Compound, Space group, Method, Average DOS within approximately ±0.2 eV of the Fermi level [states/eV per atom], ⟨v_F⟩ [10⁵ m/s]
niobium molybdenum nitride (NbMoN2), "P-6m2, hexagonal", DFT-LDA, 0.428, 4.111